First-principles data

PBE0-D3(BJ)//ωB97X-D3(BJ) predicts that the gas-phase dissociation RhCp(CO)(CNMe) → Rh(CO)(CNMe) + Cp (CNMe: methyl isocyanide) (remark: not checked against measurements) has a D_0 of 3.51 eV.

PBE0-D3(BJ)//ωB97X-D3(BJ) predicts that the gas-phase dissociation ZnH(SMe) → ZnH + SMe (remark: not checked against measurements) has a D_0 of 3.26 eV.

r²SCAN-D4//ωB97X-D3(BJ) predicts that the gas-phase dissociation IrMe(CO)2 → IrMe(CO) + CO (remark: not checked against measurements) has a D_0 of 2.28 eV.

PBE0-D3(BJ)//ωB97X-D3(BJ) gives the dissociation of GaF(OH)2 into Ga(OH)2 and F in the gas phase (remark: not checked against measurements) a D_0 of 5.17 eV.

PBE0-D3(BJ)//ωB97X-D3(BJ) predicts that the gas-phase dissociation Me2S2 → SMe + SMe (parent molecule: dimethyl disulfide) (remark: not checked against measurements) has a D_0 of 2.70 eV.

CCSD(T)//ωB97X-D3(BJ) predicts that the dissociation of CHF2Cl into CF2Cl and H in the gas phase (remark: not checked against measurements) has a D_0 of 4.33 eV.

ωB97M-V//ωB97X-D3(BJ) predicts that the gas-phase dissociation AsHBr2 → AsHBr + Br (remark: not checked against measurements) has a D_0 of 2.49 eV.

CCSD(T)//ωB97X-D3(BJ) gives the dissociation of C2H3 into C2H2 and H in the gas phase (parent molecule: vinyl radical) (remark: not checked against measurements) a D_0 of 1.50 eV.

r²SCAN-D4//ωB97X-D3(BJ) predicts that the gas-phase dissociation Y(tBu)Cl2 → Y(tBu)Cl + Cl (remark: not checked against measurements) has a D_0 of 5.36 eV.

B2GP-PLYP-D3(BJ)//ωB97X-D3(BJ) predicts that the gas-phase fragmentation of Ni(O2CH) into atomic nickel and O2CH (remark: not checked against measurements) has a D_0 of 4.22 eV.

B2GP-PLYP-D3(BJ)//ωB97X-D3(BJ) gives the gas-phase dissociation CH2NHMe → CH3NHCH + H (parent molecule: methylaminomethyl radical) (remark: not checked against measurements) a D_0 of 3.01 eV.

r²SCAN-D4//ωB97X-D3(BJ) predicts that the gas-phase dissociation Ni(CO)2(SMe2) → Ni(CO)2 + Me2S (remark: not checked against measurements) has a D_0 of 1.36 eV.

B2GP-PLYP-D3(BJ)//ωB97X-D3(BJ) gives the gas-phase dissociation CuCl(vtms) → Cu(vtms) + Cl (vtms: vinyltrimethylsilane) (remark: not checked against measurements) a D_0 of 5.20 eV.

B2GP-PLYP-D3(BJ)//ωB97X-D3(BJ) predicts that the gas-phase dissociation IrH(chd) → IrH + chd (chd: 1,3-cyclohexadiene) (remark: not checked against measurements) has a D_0 of 3.36 eV.

CCSD(T)//ωB97X-D3(BJ) predicts that the gas-phase dissociation InH2(OMe) → InH(OMe) + H (remark: not checked against measurements) has a D_0 of 2.96 eV.

B2GP-PLYP-D3(BJ)//ωB97X-D3(BJ) predicts that the gas-phase dissociation Rh(chd) → Rh + chd (chd: 1,3-cyclohexadiene) (remark: not checked against measurements; a ground state's spin is unsure; an atom's spin-orbit lowering may be too small) has a D_0 of 2.15 eV.